At the r²SCAN+U level, neutral V_{Nb} in monoclinic iron orthoniobate (FeNbO4) (No. 12) (Nb-rich limit) shows a Δμ_tot of 3 μ_B.